ωB97M-V/C-PCM//B3LYP-D4 run on the aqueous cleavage of the Si-N bond of Si(NHSiH3)3-NH2 (a cluster model of silicon nitride) by HF with HCl, 3 further explicit waters, etchant at 1 mol/L, its parts already together, associative path (remark: this method missed its lab check; the change with temperature is unreliable; ωB97M-V's Si-N barriers are far below those from measured etch rates) finished: log10 of the per-bond transition state theory rate in s⁻¹ at 80 °C with 1 M preformed etchant complex = 7.3
ωB97X-D3(BJ) run on reaction HfCl4(g) + SiH4(g) → Hf(SiH3)Cl3(g) + HCl(g) finished: interatomic distance R(Hf-Si) of the newly created bond in the first product = 2.69 Å, Mayer bond index for the Hf-Si bond formed in the first product = 0.97, charge on Hf in the first product from Hirshfeld population analysis = 0.60 e, r(H–Cl) for the bond formed in the second product = 1.28 Å, H-Cl Mayer BO (bond formed, product 2) = 0.99
scalar-relativistic r²SCAN run on an isolated pair of neutral Be and Sc atoms, lowest electronic state found finished: energy of the HOMO with the atoms 0.7 Å apart = -4.43 eV, energy of the HOMO with the atoms 0.8 Å apart = -4.08 eV, energy of the HOMO with the atoms 0.9 Å apart = -3.99 eV, energy of the HOMO with the atoms 1 Å apart = -4.02 eV, energy of the HOMO with the atoms 1.1 Å apart = -4.08 eV, energy of the HOMO with the atoms 1.2 Å apart = -4.13 eV
ωB97M(2)//PBE0-D3(BJ) run on the gas-phase reaction VCl3(NiPr2) → VCl3 + NiPr2 (remark: not checked against measurements) finished: bond-breaking enthalpy at 298 K = 306.7 kJ/mol
r²SCAN on r²SCAN+rVV10 geometries run on bare Ru(0001), C atom (bonded to 3 H and Si; one of 3 alike) of intact adsorbed SiMe3(OEt), coverage 0.99 per nm² (remark: at best metastable, as a reacted form is lower) finished: Bader charge on C in the ground state = -0.72 e, full span of initial-state C 1s XPS shifts within the set of like atoms (highest − lowest) = 0.37 eV
r²SCAN+rVV10 run on amorphous Al2O3 film surface carrying 7.2 fluorine atoms per nm², ligand transfer F* + Hacac → acac* + HF, which hands acac to a top Al atom (originally bonded to 2 O and 2 F), in-plane supercell area: 1.11 nm2 (remark: this method missed its lab check on barriers; a higher saddle may lie on the way; one patch of a glass that a learned potential made; the barrier may be largely the molecule's release from another site; the surface is metastable, as it has a lower form) finished: reaction barrier with respect to the adsorbed reactant = 1.28 eV, energy of the TS referenced to the separated reactants = -0.47 eV, barrier for the reverse step, starting from the adsorbed products = 0.07 eV
r²SCAN+rVV10 run on polar orthorhombic (Pca21) ZrO2 with Ge on 3.12% of the cation sites and uncompensated vacancies on 3.12% of the O sites, stress-free, one quasi-random Zr31GeO62 cell, uniform polarization reversal through the tetragonal structure (remark: this method missed its lab check; real films switch at far lower fields) finished: intrinsic coercive field from the maximum slope of the switching path, forward = 8.3 MV/cm, intrinsic switching field from the maximum slope of the energy path, backward = 7.1 MV/cm
r²SCAN on r²SCAN+rVV10 geometries run on bare monoclinic HfO2(001), O atom (in CH3O; bonded to C, and to Hf of the surface; accepting an H bond from O) of reacted MeOH (split into CH3O (on Hf) and H (on O)), coverage 0.95 per nm² (remark: the surface is metastable, as it has a lower form; other products may be lower) finished: Bader charge on O in the ground state = -1.24 e, net Bader charge of the core-ionized oxygen atom, core-hole charge included = -0.71 e, screening electrons gained by the adsorbate with the core hole (Bader count, which overstates charge transfer) = 0.28